- Ba₂ScBiO₆ [R3̄], N(O) defect, site fraction 1/18: SevenNet-l3i5+D3(BJ) (machine-learned potential) substitutional energy 4.71 eV
- chalcopyrite cadmium germanium arsenide, N(As) defect, site fraction 1/16: r²SCAN+D3(BJ)-ATM substitutional energy 1.10 eV
- delta-Al₃Ni₂, Pb(Al) defect (11-fold site), site fraction 1/18: MS-PBEl (remark: doubtful: it includes the strain energy of another functional's geometry) substitutional energy 1.64 eV
- A15 Ti₃Ir, Rh(Ir) defect, site fraction 1/8: DFT (LDA) (remark: doubtful: it includes the strain energy of another functional's geometry) substitutional energy 0.67 eV
- La₂Rh₄Ge₃Si [P4̄m2], Ag(Rh) defect (site 1 of 3), site fraction 1/16: r²SCAN+D3(BJ)-ATM substitutional energy 1.73 eV
- SrLu2O4 [I41/amd], N substituting for O, 1 in 16: DFT-r2SCAN substitutional energy 5.51 eV
- ThOPo [P4/nmm], As(Po) defect, site fraction 1/8: DFT-PBEsol substitutional energy 0.64 eV
- Sc3Co2Ga [P4/mmm], Mn substituting for Co, 1 in 8: DFT-PBEsol substitutional energy 0.97 eV
- InAl2BP4 [C2], Si substituting for B, 1 in 6: r²SCAN+SOC substitutional energy -0.69 eV
- LaMnSiN [P4/nmm], Zn(Mn) defect, site fraction 1/8: DFT-HSE06 (remark: doubtful: it includes the strain energy of another functional's geometry) substitutional energy -0.58 eV
- Ge8SSe3Te4 [Pm], As substituting for Te (site 4 of 4), 1 in 8: rVV10 substitutional energy 0.77 eV
- Ag3InAl2Se6 [I-4], Pb substituting for Al (site 3 of 3), 1 in 4: DFT-PBEsol substitutional energy 1.96 eV
- AlB2-type yttrium diboride, Nb(Y) defect, site fraction 1/18: vdW-DF-cx (remark: doubtful: it includes the strain energy of another functional's geometry) substitutional energy -0.52 eV
- Pt₃Al [Pm3̄m], Mo(Al) defect, site fraction 1/8: DFT-HSE06 (remark: doubtful: it includes the strain energy of another functional's geometry) substitutional energy 1.91 eV
- In₄NP₃ [Amm2], Ge(In) defect (next to 4 P), site fraction 1/16: TM (remark: doubtful: it includes the strain energy of another functional's geometry) substitutional energy -0.55 eV
- Cd₅ZnS₄Se₂ [Pmm2], Hg(Cd) defect (next to 2 S and 2 Se), site fraction 1/20: mBEEF (remark: doubtful: it includes the strain energy of another functional's geometry) substitutional energy 1.09 eV
- In₅GaP₃Sb₃ [P3m1], Se(Sb) defect (site 1 of 3), site fraction 1/9: mBEEF (remark: doubtful: it includes the strain energy of another functional's geometry) substitutional energy -0.50 eV
- Chevrel phase Mo₆CdS₈, Se(S) defect (next to 1 Cd and 3 Mo), site fraction 1/16: r²SCAN+D3(BJ) substitutional energy 0.67 eV
- stannite copper cadmium tin selenide, N(Se) defect, site fraction 1/16: DFT-HSE06 (remark: doubtful: it includes the strain energy of another functional's geometry) substitutional energy 3.32 eV
- Si₁₁C [P4̄m2], Ge(Si) defect (site 4 of 6), site fraction 1/44: rev-vdW-DF2 (remark: doubtful: it includes the strain energy of another functional's geometry) substitutional energy 0.15 eV
- AgCl [R3m], S substituting for Cl (site 2 of 4), 1 in 16: DFT-r2SCAN substitutional energy 1.58 eV
- indium monotelluride [I4/mcm], Y(In) defect (4-fold site), site fraction 1/16: DFT (LDA) substitutional energy -2.16 eV
- MgRhF₆ [R3̄], Bi(Rh) defect, site fraction 1/4: DFT-PBEsol (remark: doubtful) substitutional energy -2.22 eV
- Ag₄Zn₅ [I4/mmm], Ni(Zn) defect (next to 4 Ag and 8 Zn), site fraction 1/15: DFT-r2SCAN substitutional energy 0.18 eV